Computed values

r2SCAN+rVV10 predicts that FeMn (Pm3̄m) has a D(E) averaged from about 0.2 eV below to about 0.2 eV above EF of 0.836 states/eV per atom, a mean carrier speed at the Fermi energy of 3.514 10⁵ m/s, a spin polarisation of the electronic states near the Fermi level of 87.85 % and a largest on-site spin moment of 2.985 μB.